First-principles data

r2SCAN predicts that interstitial H next to interstitial O in bixbyite In2O3 (Ia-3) (charge +1) has an In Bader charge (one atom, 2.8 Å from the defect center) of 1.93 e, an O Bader charge (one atom, 3.0 Å from the defect center) of -1.28 e, an O Bader charge (one atom, 3.2 Å from the defect center) of -1.28 e, an O Bader charge averaged over 2 atoms located 3.3 Å from the center of the defect of -1.28 e, an In Bader charge (one atom, 3.4 Å from the defect center) of 1.94 e and an O Bader charge (one atom, 3.5 Å from the defect center) of -1.28 e.